crystal & space group & system & functional & remark & result \\
\hline
gas-phase ion-pair formation e⁻ + SiMe3(Me-amd) → SiMe3⁺ + Me-amd⁻ + e⁻ & - & Me-amd: N,N'-dimethylacetamidinato & ωB97M-V//ωB97X-D3(BJ) & not checked against measurements & thermochemical threshold Eth(0 K) 8.55 eV \\
COH adsorbed on Ni/Si-terminated NiSi(010) (axes b < a < c) & - & - & rev-vdW-DF2 & this method missed its lab check & formation energy w.r.t. CH4(g) + H2O(g) + H2(g) 1.79 eV \\
alpha-quartz SiO2 & P3221 & Be on Si's site, in its lowest form at each charge & HSEsol & not checked against measurements & charge-state -2 relaxation volume, Fermi level pinned to the valence band edge -3.1 Å³; ΔV_rel (q = -2, EF = EC) -36.5 Å³; linear strain dependence of the formation energy under in-plane biaxial tension on (001), defect charge -2, Fermi level pinned at the valence band edge -3 meV/%; dE^f/dε under [100] uniaxial tension, charge state -2, EF = EV -1 meV/% \\
an isolated pair of neutral O and Tc atoms & - & lowest electronic state found, head-on collision, by centre-of-mass energy & scalar-relativistic LDA & not checked against measurements & closest-approach distance at 1000 eV 0.4386 Å; closest-approach distance at 3000 eV 0.2868 Å \\
bare W(100) & - & one impact of a neutral 8 eV He atom, incident along the normal, on a line that passes 1.41 Å from W at the top and 1.74 Å from W at the top, slab at 0 K, depths below the host's highest atom, negative above it & r2SCAN molecular dynamics & one trajectory, not a mean & instantaneous separation r between the projectile and its nearest neighbour at 0.7 fs 3.52 Å; instantaneous separation r between the projectile and its nearest neighbour at 4 fs 2.93 Å; instantaneous separation r between the projectile and its nearest neighbour at 7.3 fs 2.38 Å; instantaneous separation r between the projectile and its nearest neighbour at 10.8 fs 1.90 Å; instantaneous separation r between the projectile and its nearest neighbour at 14.6 fs 1.56 Å; instantaneous separation r between the projectile and its nearest neighbour at 19.7 fs 1.68 Å \\
Ru5Nb3B2 & P4/mbm, no. 127 & r2SCAN structure & LAK & - & resistivity–mean free path product for transport along a, constant-λ approximation 101 ×10⁻¹⁶ Ω m²; c-axis ρ₀λ figure of merit in the constant-mean-free-path approximation 14.3 ×10⁻¹⁶ Ω m²; ρλ product (constant mean free path, from the direction-averaged conductivity) 33.5 ×10⁻¹⁶ Ω m² \\
Al2Pt & Fm-3m, no. 225 & interstitial oxygen (O_i), most stable site, O next to 2 Al and 1 Pt, O taken from O2 gas & RPBE on rescaled r2SCAN geometries & not checked against measurements; a lower, broken-up form of the interstitial isn't counted & energy of solution ΔE_sol (ZPE not included) -1.26 eV; E_sol incl. r2SCAN ZPE -1.23 eV \\
nonpolar orthorhombic Pbcn polymorph of Hf0.5Zr0.5O2 at an Ti cation fraction of 9.38% & - & stress-free, one quasi-random Zr15Hf14Ti3O64 cell & DFT-PBEsol & not checked against measurements & minimum pseudocubic lattice parameter 4.916 Å; intermediate axis length of the pseudocubic unit cell 5.162 Å; largest of the three pseudocubic cell lengths 5.659 Å \\
gaseous GaS & - & name: gallium monosulfide & ωB97M-V without VV10//ωB97X-D3(BJ) & - & dipole moment 3.49 D \\
bare α-Al2O3(0001) slab & - & ordered monolayer of the amine C4H11N (R-NH2 → RNH2*, R = butyl), 5.11 molecules per nm², 1 per cell & r2SCAN+rVV10 on rev-vdW-DF2 geometries & not checked against measurements & monolayer formation energy per molecule from the uncoated substrate and the vapor (negative values favorable) -1.83 eV \\
amorphous InGaZnO4 with a low mass density of 5.24 g cm⁻³ & - & Ga atom (bonded to 4 O; 3.22 Å from the defect) at interstitial H (charge +1; as a hydroxyl; nearest metals Zn at 2.6 Å, Zn at 2.6 Å, In at 2.8 Å, In at 2.9 Å and Ga at 3.2 Å) & HSE06 on r2SCAN geometries & such values missed their lab check; a learned potential made the glass & ⁷¹Ga QCC (C_Q) 21.5 MHz \\
gaseous ZrCl3(dmp)⁺ & - & doublet, cation of: trichloro(3-dimethylaminopropyl)zirconium & ωB97X-D3(BJ) & - & stockholder (Hirshfeld) charge on Zr 0.64 e; minimum Hirshfeld charge on a single Cl atom -0.12 e; maximum Hirshfeld partial charge among the Cl atoms -0.11 e; Hirshfeld charge on the 3-dimethylaminopropyl ligand 0.69 e; Hirshfeld ρs(Zr) 0.11; minimum Cl atomic spin population (Hirshfeld) 0.00 \\